Simulation summary

Crystal & Symmetry & Case & Theory & Electron affinity (EA) [eV] \\
\hline
ordered Al$_{0.5}$Ga$_{0.5}$As & #8 & (0 1 0) facet, film thickness 4.0 Å & DFT-LDA & 3.98 \\